DFT results

free-standing (110)-cut membrane of rutile-structured TiO2 (P42/mnm) comprising 6 cationic layers, 2×1 cell, bare, doped with 2 Y for Ti and 1 O vacancy per 38 Å² cell, dopants in the outermost cation layer by PBEsol on r2SCAN+rVV10 geometries (remark: not checked against measurements; includes a lasting rearrangement of the host) => solution energy (taking up bixbyite Y2O3 and giving off rutile TiO2) 0.346 eV per Y, doping-induced change in the vacuum level difference (dopant-side surface minus opposite surface) -0.57 eV
free-standing (111) slab of polar orthorhombic (Pca21) Hf0.5Zr0.5O2 with 6 cation layers, polar axis c, Hf and Zr in alternate planes, with 1 × (OH⁻ added on the positive face and H⁺ added on the negative face), doped with 2 Y for Hf and 1 O vacancy per 45 Å² cell, dopants in the outermost cation layer at the polarization's positive face by PBEsol on r2SCAN+rVV10 geometries (remark: not checked against measurements; includes a lasting rearrangement of the host) => solution energy E_sol with respect to C-type Y2O3 and monoclinic HfO2 -0.809 eV per Y
unsupported (001) nanosheet comprising 6 cationic layers of antipolar Pbca-HfO2, indexed on a 10.0 × 5.2 × 5.0 Å cell, bare, doped with 2 Y for Hf and 1 O vacancy per 52 Å² cell, dopants in the outermost cation layer by r2SCAN+rVV10 (remark: not checked against measurements) => solution energy E_sol with respect to C-type Y2O3 and monoclinic HfO2 -0.307 eV per Y, doping-induced change in the vacuum level difference (dopant-side surface minus opposite surface) -1.34 eV
vacuum-separated ZrO2 (101) slab containing 6 cation planes and constructed from the tetragonal structure (space group P42/nmc), indexed on a 3.6 × 3.6 × 5.2 Å cell, with 2 H2O taken up on each face, doped with 2 Y for Zr and 1 O vacancy per 45 Å² cell, dopants in the middle layers by PBEsol on r2SCAN+rVV10 geometries (remark: not checked against measurements) => solution energy E_sol with respect to C-type Y2O3 and monoclinic ZrO2 -0.095 eV per Y